DFT results

formula; symmetry; method; result; observed
AcNbO4 (actinium niobium oxide); I4_1/a; r²SCAN; splitting of the top two valence bands 0.00 eV; -
Mn-Ir-Pd compound MnIrPd6; Fm-3m; r²SCAN; "CIE L* 84; redness (a*) 2; b* value 6; chroma C* 6"; -
Y2ScRhGa3Ge2; Amm2; r²SCAN; "Bader partial charge averaged over Y sites 1.60 e; Bader partial charge averaged over Sc sites 1.53 e; Bader partial charge averaged over Rh sites -1.37 e; Bader partial charge averaged over Ga sites -0.09 e; Bader partial charge averaged over Ge sites -1.55 e"; -
ScPd3Ga2; P63/mmc; r²SCAN; ρλ along the worst axis 20.9 ×10⁻¹⁶ Ω m²; -
V3MoO6; R3; r2SCAN+U shifted to the HSE06 gap; "refractive index at 589 nm (E ⊥ c) 2.71; refractive index along the c axis at 589 nm 2.73"; -
MgSnTe2 (magnesium tin telluride); P3m1; r2SCAN+rVV10; "number of electrons in occupied 5s states per Sn atom 1.9; band center ε_5s − E_VBM of occupied Sn states -5.80 eV; number of electrons in occupied 5p states per Sn atom 1.9; number of electrons in occupied 5s states per Te atom 1.8; band center ε_5s − E_VBM of occupied Te states -11.05 eV; number of electrons in occupied 5p states per Te atom 4.8"; -
Sr2Rh4Sn3Sb (strontium rhodium tin antimonide); P-4m2; r²SCAN; "R at λ = 450 nm 44 %; R at λ = 550 nm 52 %; R at λ = 633 nm 60 %; R at λ = 650 nm 61 %"; -
Li2CaUCl8; P-1; r2SCAN+U; formation energy from the elements -2.21 eV/atom; -
CrUOSe2; C2/m; r²SCAN; local magnetic moment on U 2.19 μB; -
Hf5Rh3; P4/mmm; r²SCAN; "N(EF) with SOC 0.67 per eV per atom; cohesive energy per atom with spin-orbit coupling (SOC) 6.45 eV/atom"; -
W-Mo compound W5Mo7; P2/m; r²SCAN; "C44 140 GPa; C55 155 GPa; C66 156 GPa; C15 0.1 GPa; C25 22.6 GPa; C35 -22.3 GPa"; -
YScPt4Si2 (yttrium scandium platinum silicide); Amm2; r²SCAN; average volume per atom 16.6 Å^3/atom; -
SrCaAgSi3 (strontium calcium silver silicide); Fmmm; r²SCAN; "C44 29.1 GPa; C55 64.2 GPa; C66 36.0 GPa"; -
FrKTl2Cl8 (francium potassium thallium chloride); I-4; r2SCAN+rVV10 shifted to the HSE06 gap; "refractive index extrapolated to infinite wavelength 1.76; high-frequency relative permittivity 3.09; 589 nm refractive index 1.81; birefringence in the long-wavelength limit 0.020; birefringence (λ = 589 nm) 0.022; Vd 20"; -
KYbSe2; R-3m; r2SCAN+rVV10; "real permittivity ε′ at 633 nm 3.6; imaginary permittivity ε″ at 633 nm 0.57"; -
hcp Cd; -; r²SCAN; "C11 127 GPa; C12 47.5 GPa; C13 32.4 GPa; C33 38.3 GPa; C44 15.9 GPa"; C11 115.8 GPa (single crystal, 298 K), C12 39.3 GPa (hcp, 293 K), C13 40.3 GPa (hcp (Mg type), single crystal), C33 51.3 GPa (hexagonal, single crystal, 293 K, ultrasonic), C44 18.5 GPa (hexagonal, single crystal, 293 K, ultrasonic)